Calculated properties

When an N atom (bonded to H and 2 C, and to Ru of the surface) of intact adsorbed HNMe2 on adsorbate-free Ru (0001) facet (θ = 0.99 nm⁻²) is calculated with PBEsol ΔSCF on r²SCAN+rVV10 geometries (remark: not checked against measurements), the core-level N 1s binding-energy shift (relative to N bonded to H and 2 C in gaseous HNMe2, after adding the adsorbate-free surface's work function) is 0.13 eV.
When an N atom (bonded to 2 C and Si, and to Si of the surface) of intact adsorbed SiMe3(NEt2) on dried a-SiO₂ slab with a free OH coverage of 1.4 nm⁻² and strained Si exposed at the surface (θ = 0.69 nm⁻²) is calculated with r²SCAN ΔSCF on r²SCAN+rVV10 geometries (remark: not checked against measurements; one small patch, and a learned potential made the glass; the surface is metastable, as it has a lower form), the core-level N 1s binding-energy shift (relative to N bonded to 2 C and Si in gaseous SiMe3(NEt2)) is 2.45 eV, the initial-state part of the N 1s shift (relative to N bonded to 2 C and Si in gaseous SiMe3(NEt2)) is 3.54 eV and the final-state (screening) part of the N 1s shift (relative to N bonded to 2 C and Si in gaseous SiMe3(NEt2)) is -1.09 eV.
When Si-site As (As_Si) in beta-silicon nitride (charge +1, atom: N with 2 Si at 1.76 Å and 1 As at 1.78 Å, 1.8 Å from the defect) is calculated with r²SCAN ΔSCF (remark: such values missed their lab check), the N 1s XPS chemical shift vs. the equivalent site in the defect-free crystal is 1.31 eV, the N 1s XPS chemical shift vs. the mean of all nitrogen sites in the defect-free crystal is 1.41 eV, the initial-state component of the nitrogen 1s XPS chemical shift, referenced to the same crystallographic site in the defect-free host is 1.57 eV and the core-hole screening component of the nitrogen 1s XPS chemical shift vs. the same crystallographic site in the defect-free crystal is -0.26 eV.
When H in an interstitial position (Hᵢ) in sinoite (disilicon dinitride oxide) (charge +1, atom: N with 1 H at 1.04 Å and 3 Si at 1.83 to 1.85 Å, 1.0 Å from the defect) is calculated with PBEsol ΔSCF on r²SCAN geometries (remark: such values missed their lab check), the N 1s XPS chemical shift relative to the defect-free host is 3.00 eV.